DFT results

GGA-PBEsol predicts that SrSn4 (I4/mmm) has a bulk modulus of 43 GPa. MACE-MPA-0 (machine-learned potential) predicts that ZrNbGe2Sb2 (P4mm) has a bulk modulus of 144 GPa.